Task: estimate the r2SCAN result for tetragonal NpOS (space group P4/nmm, tetragonal).
Answer: Im ε_inter at ħω = 3 eV 6.6 and Im ε_inter at ħω = 5 eV 4.1

Q: What does r2SCAN give for orthorhombic ordered Ba₀.₅Sr₀.₅Au₅ (space group Pmmm, orthorhombic)?
A: The Im ε_inter at ħω = 0.5 eV is 51, the Im ε_inter at ħω = 0.75 eV is 20, the Im ε_inter at ħω = 1 eV is 13, the Im ε_inter at ħω = 1.25 eV is 10, the Im ε_inter at ħω = 1.5 eV is 8.7 and the Im ε_inter at ħω = 2 eV is 10.

Task: estimate the r2SCAN result for Y6AlS5 (space group C2/m).
Answer: Im ε_inter at ħω = 0.5 eV 29, Im ε_inter at ħω = 0.75 eV 12, Im ε_inter at ħω = 1 eV 8.6, Im ε_inter at ħω = 1.25 eV 11, Im ε_inter at ħω = 1.5 eV 11 and Im ε_inter at ħω = 2 eV 8.3

Task: estimate the r2SCAN result for tetragonal Ni₉Cu₂Zn (space group P4/mmm, tetragonal).
Answer: Im ε_inter at ħω = 0.5 eV 68, Im ε_inter at ħω = 0.75 eV 63, Im ε_inter at ħω = 1 eV 38, Im ε_inter at ħω = 1.25 eV 28, Im ε_inter at ħω = 1.5 eV 21 and Im ε_inter at ħω = 2 eV 16

Q: What does r2SCAN give for tetragonal Fe₂RhCu (space group I4/mmm, tetragonal)?
A: The Im ε_inter at ħω = 0.5 eV is 36, the Im ε_inter at ħω = 0.75 eV is 26, the Im ε_inter at ħω = 1 eV is 23, the Im ε_inter at ħω = 1.25 eV is 28, the Im ε_inter at ħω = 1.5 eV is 32 and the Im ε_inter at ħω = 2 eV is 22.

Task: estimate the r2SCAN result for orthorhombic ZrPd₃Au₂ (space group Cmmm, orthorhombic).
Answer: Im ε_inter at ħω = 3 eV 21 and Im ε_inter at ħω = 5 eV 6.8

Task: estimate the r2SCAN result for Ca3Pd2Pt7 (space group R-3m).
Answer: Im ε_inter at ħω = 3 eV 9.5 and Im ε_inter at ħω = 5 eV 4.9

Task: estimate the r2SCAN result for hexagonal SnNbS₂ (space group P6₃/mmc, hexagonal).
Answer: Im ε_inter at ħω = 3 eV 12 and Im ε_inter at ħω = 5 eV 14

Task: estimate the r2SCAN result for tetragonal BaRhAl₆ (space group P4/mmm, tetragonal).
Answer: Im ε_inter at ħω = 0.5 eV 51, Im ε_inter at ħω = 0.75 eV 41, Im ε_inter at ħω = 1 eV 40, Im ε_inter at ħω = 1.25 eV 24, Im ε_inter at ħω = 1.5 eV 18 and Im ε_inter at ħω = 2 eV 16

Task: estimate the r2SCAN result for monoclinic Ba₃Cu₂Ga₃ (space group C2/m, monoclinic).
Answer: Im ε_inter at ħω = 0.5 eV 61, Im ε_inter at ħω = 0.75 eV 41, Im ε_inter at ħω = 1 eV 27, Im ε_inter at ħω = 1.25 eV 23, Im ε_inter at ħω = 1.5 eV 18 and Im ε_inter at ħω = 2 eV 14

Task: estimate the r2SCAN result for orthorhombic WNi₂Si₃ (space group Pmc2₁, orthorhombic).
Answer: Im ε_inter at ħω = 0.5 eV 18, Im ε_inter at ħω = 0.75 eV 13, Im ε_inter at ħω = 1 eV 14, Im ε_inter at ħω = 1.25 eV 20, Im ε_inter at ħω = 1.5 eV 23 and Im ε_inter at ħω = 2 eV 17

Q: What does r2SCAN give for monoclinic Rh₆SiB₃ (space group P2₁/m, monoclinic)?
A: The Im ε_inter at ħω = 0.5 eV is 94, the Im ε_inter at ħω = 0.75 eV is 64, the Im ε_inter at ħω = 1 eV is 42, the Im ε_inter at ħω = 1.25 eV is 31, the Im ε_inter at ħω = 1.5 eV is 22 and the Im ε_inter at ħω = 2 eV is 15.

Q: What does r2SCAN give for CaCd2 (space group P63/mmc)?
A: The Im ε_inter at ħω = 0.5 eV is 70, the Im ε_inter at ħω = 0.75 eV is 43, the Im ε_inter at ħω = 1 eV is 45, the Im ε_inter at ħω = 1.25 eV is 36, the Im ε_inter at ħω = 1.5 eV is 23 and the Im ε_inter at ħω = 2 eV is 15.

Q: What does r2SCAN give for tetragonal Sc₂FeCu (space group P4/mmm, tetragonal)?
A: The Im ε_inter at ħω = 3 eV is 9.5 and the Im ε_inter at ħω = 5 eV is 6.6.

Task: estimate the r2SCAN result for Ca4PtIn (space group C2/c).
Answer: Im ε_inter at ħω = 0.5 eV 55, Im ε_inter at ħω = 0.75 eV 47, Im ε_inter at ħω = 1 eV 36, Im ε_inter at ħω = 1.25 eV 24, Im ε_inter at ħω = 1.5 eV 19 and Im ε_inter at ħω = 2 eV 11

Q: What does r2SCAN give for monoclinic Ta₈Nb₂Au (space group C2/m, monoclinic)?
A: The Im ε_inter at ħω = 3 eV is 15 and the Im ε_inter at ħω = 5 eV is 15.

Task: estimate the r2SCAN result for tetragonal Nd₂MgGe₂ (space group P4/mbm, tetragonal).
Answer: Im ε_inter at ħω = 3 eV 17 and Im ε_inter at ħω = 5 eV 7.8

Task: estimate the r2SCAN result for Ba2Rh3PtSb4 (space group P-4m2).
Answer: Im ε_inter at ħω = 3 eV 6.4 and Im ε_inter at ħω = 5 eV 8.5

Q: What does r2SCAN give for orthorhombic LiCaHg (space group Cmcm, orthorhombic)?
A: The Im ε_inter at ħω = 0.5 eV is 65, the Im ε_inter at ħω = 0.75 eV is 70, the Im ε_inter at ħω = 1 eV is 49, the Im ε_inter at ħω = 1.25 eV is 24, the Im ε_inter at ħω = 1.5 eV is 17 and the Im ε_inter at ħω = 2 eV is 9.8.

Task: estimate the r2SCAN result for monoclinic Au₈GeSb₂ (space group C2/m, monoclinic).
Answer: Im ε_inter at ħω = 3 eV 8.5 and Im ε_inter at ħω = 5 eV 5.7

Q: What does r2SCAN give for orthorhombic Fe₂NiCu (space group Pmmm, orthorhombic)?
A: The Im ε_inter at ħω = 0.5 eV is 44, the Im ε_inter at ħω = 0.75 eV is 24, the Im ε_inter at ħω = 1 eV is 17, the Im ε_inter at ħω = 1.25 eV is 19, the Im ε_inter at ħω = 1.5 eV is 20 and the Im ε_inter at ħω = 2 eV is 21.

Task: estimate the r2SCAN result for rhombohedral Y₄CuZn₂Al (space group R3̄m, rhombohedral).
Answer: Im ε_inter at ħω = 0.5 eV 37, Im ε_inter at ħω = 0.75 eV 15, Im ε_inter at ħω = 1 eV 10, Im ε_inter at ħω = 1.25 eV 14, Im ε_inter at ħω = 1.5 eV 19 and Im ε_inter at ħω = 2 eV 17

Task: estimate the r2SCAN result for monoclinic Zr₂PtGe (space group P2₁/m, monoclinic).
Answer: Im ε_inter at ħω = 0.5 eV 61, Im ε_inter at ħω = 0.75 eV 31, Im ε_inter at ħω = 1 eV 30, Im ε_inter at ħω = 1.25 eV 24, Im ε_inter at ħω = 1.5 eV 20 and Im ε_inter at ħω = 2 eV 15

Task: estimate the r2SCAN result for Zr6CN5 (space group C2/m).
Answer: Im ε_inter at ħω = 0.5 eV 171, Im ε_inter at ħω = 0.75 eV 34, Im ε_inter at ħω = 1 eV 11, Im ε_inter at ħω = 1.25 eV 5.3, Im ε_inter at ħω = 1.5 eV 2.9 and Im ε_inter at ħω = 2 eV 1.2